DFT results

With r2SCAN-D4//ωB97X-D3(BJ), we obtain for electron-impact ion-pair formation from gas-phase AlH₃(CO) producing AlH₃⁻ and CO⁺ (remark: not checked against measurements) a thermochemical threshold energy at 0 K of 13.84 eV.
Calculations on the gas-phase dissociation ZnH(NEtMe)⁻ → ZnH⁻ + NEtMe with ωB97M-V//ωB97X-D3(BJ) (remark: not checked against measurements; the ion is at best metastable) yield a dissociation energy at 0 K of 1.84 eV.
With r2SCAN+rVV10, we obtain for the etch step (*N)2(*NH)SiF + CH2F2(g) → (*N)2SiF2 + *NH(CH2F) (CH2F2 breaking the Si-N back bond (to *NH)) on β-Si₃N₄ (0001) slab with 6.0 surface NH₂ and 6.0 surface NH per square nanometer (1.50 nm² cell) a zero-point correction to the activation barrier (from the adsorbed state) of -0.03 eV, a zero-point correction to the transition-state energy (relative to the separated reactants) of 0.00 eV and a zero-point correction to the adsorption energy before reaction of 0.03 eV.
With r2SCAN-D4//ωB97X-D3(BJ), we obtain for the gas-phase dissociative electron attachment e⁻ + SiMeEt → SiMe + C2H5⁻ (remark: not checked against measurements) a thermochemical threshold energy at 0 K of 3.15 eV.